Calculated properties

HSE12s gives Au substituting for Ag in LaAg3Al2 [P6/mmm] (16.7% Au) a density of states within about 0.4 eV of the Fermi level of 0.454 states/eV per atom.
rVV10 predicts that Ta2Hf2Se2Te5S [Cm, #8] (remark: doubtful: the cells may differ in a second way, such as a distortion that only some of them made, so their differences needn't come from the stated change) has a volume of 27 Å³/atom.
DFT (PBEsol) predicts that the (10-10) surface of TiNi3Zn2 [P-3m1] (7.1 Å film) has a density of states within about 0.2 eV of the Fermi level of 0.783 states/eV per atom.
DFT (PBEsol) gives a (100)-oriented surface of IrRu3Hf4 [I4/mmm, #139] (t_film = 11.4 Å) a surface energy of 2.2 J/m2.
EV93 gives Zr2CoNi [P21/m] a density of states within about 0.4 eV of the Fermi level of 0.827 states/eV per atom.
HSE06 hybrid DFT gives a neutral C interstitial in CaMg8Y3 [P3m1] (36-atom cell, from the pure elements) (remark: doubtful: it includes the strain energy of another functional's geometry) a formation energy of 0.7 eV.
r2SCAN meta-GGA predicts that a (110)-oriented surface of Fe2V3 [P4/mmm, #123] (t_film = 4.1 Å) (remark: doubtful: it includes the strain energy of another functional's geometry) has a surface energy of 2.6 J/m2.
r2SCAN meta-GGA gives a (010)-oriented surface of Co2IrW [Cmcm, #63] (t_film = 8.9 Å) a surface energy of 3.2 J/m2.
optB88-vdW predicts that the (11-20) surface of LuCuSi [P63/mmc] (6.1 Å film) has a density of states within about 0.2 eV of the Fermi level of 0.831 states/eV per atom.
r2SCAN meta-GGA gives a neutral silicon-site vacancy (site 1 of 3) in ordered Si0.5Ge0.5 [P63mc, #186] (36-atom simulation cell, Ge-rich chemical potentials) (remark: doubtful) a formation energy of 2.5 eV.
HSE06 hybrid DFT predicts that a neutral zirconium interstitial in Rh8ZrSb2 [Immm, #71] (pure-element reservoirs, 33-atom supercell) (remark: doubtful: it includes the strain energy of another functional's geometry) has a formation energy of -3.4 eV.
HISS gives a (010)-oriented surface of AlPt3Fe2 [Cmmm, #65] (t_film = 11.7 Å) a computed band gap of 0.0 eV.